Computed values

r2SCAN+U predicts that RbSn2MoF8 in P-1 has an enthalpy of formation of -2.63 eV/atom.